Computed values

* Zr3AlC (space group Pm-3m): PBEsol bulk modulus B 146 GPa
* SrPtTeO6 (space group P312): SevenNet-l3i5 (machine-learned potential) bulk modulus B 94 GPa
* CdHg$_{4}$Te$_{5}$ (space group I-4): PET-OMAD-S (machine-learned potential) bulk modulus B 38 GPa
* Sn$_{6}$N$_{6}$TeS$_{2}$ (space group P-31m): PET-MAD-S 1.6 (machine-learned potential) bulk modulus B 127 GPa